Computed values

We ran mBEEF on the Ti-Cu-Al compound Ti₂CuAl₄ (R3̄m) (same cell size and shape as Pt₂CuAl₄) and found that its D(E) averaged from about 0.2 eV below to about 0.2 eV above EF is 0.487 states/eV per atom.

When Cr₃BP (Cmcm) (same cell size and shape as Cr₃CP) is calculated with DFT-PBEsol, the D(E) averaged from about 0.2 eV below to about 0.2 eV above EF is 1.060 states/eV per atom.

We ran DFT-PBEsol on TiAlMo5 (Fmm2) and found that its D(E) averaged from about 0.2 eV below to about 0.2 eV above EF is 0.723 states/eV per atom.

We ran DFT-r2SCAN on the Hf-Zr-Co compound Hf₂ZrCo (Cmc2₁) and found that its D(E) averaged from about 0.2 eV below to about 0.2 eV above EF is 1.191 states/eV per atom.

When hafnium niobium phosphide (HfNb₂P) (Cmcm) (pressurized to 20 GPa) is calculated with BEEF-vdW, the D(E) averaged from about 0.2 eV below to about 0.2 eV above EF is 0.475 states/eV per atom.

We ran BEEF-vdW on CuInSn6 (R-3) (-1.2% uniaxial strain along [1-100]) and found that its D(E) averaged from about 0.2 eV below to about 0.2 eV above EF is 0.511 states/eV per atom.

When the Ta-Ag compound Ta₄Ag (I4/m) is calculated with DFT-r2SCAN, the D(E) averaged from about 0.2 eV below to about 0.2 eV above EF is 0.783 states/eV per atom, the GH is 57.30 GPa, the VRH Young's modulus is 155.7 GPa, the elastic stiffness coefficient c11 is 253.6 GPa, the elastic stiffness coefficient c12 is 124.7 GPa and the elastic stiffness coefficient c13 is 163.2 GPa.

We ran DFT-PBEsol on CuNi₂IO₆ (R3) and found that its D(E) averaged from about 0.2 eV below to about 0.2 eV above EF is 0.520 states/eV per atom, its spin polarisation near the Fermi level is -57.68 % and its maximum local spin moment is 1.321 Bohr magnetons.

We ran DFT-r2SCAN on BeSrCaFeO₆ (F4̄3m) and found that its D(E) averaged from about 0.2 eV below to about 0.2 eV above EF is 0.302 states/eV per atom, its spin polarisation near the Fermi level is -99.97 % and its maximum local spin moment is 2.336 Bohr magnetons.

When Ti2Cr (I4/mmm) (+3% biaxial strain in the (001) plane, other dimensions held) is calculated with DFT (LDA), the D(E) averaged from about 0.2 eV below to about 0.2 eV above EF is 1.796 states/eV per atom, the mean magnitude of the group velocity on the Fermi surface is 2.351 10⁵ m/s, the ΔE vs. the undeformed cell is 24.05 meV atom⁻¹ and the mean in-plane stress σ∥ (positive = tensile) is 9.771 GPa.

When the Mn-Fe-Pd-Ni compound MnFe₂PdNi₂ (P4mm) is calculated with DFT-r2SCAN, the D(E) averaged from about 0.2 eV below to about 0.2 eV above EF is 0.655 states/eV per atom, the spin polarisation near the Fermi level is -59.06 %, the GH is 69.48 GPa, the VRH Young's modulus is 183.4 GPa, the elastic stiffness coefficient c11 is 263.1 GPa and the elastic stiffness coefficient c12 is 88.47 GPa.

We ran DFT-r2SCAN on titanium molybdenum ruthenium nitride (Ti₂MoRuN₄) (P6̄m2) and found that its D(E) averaged from about 0.2 eV below to about 0.2 eV above EF is 0.527 states/eV per atom.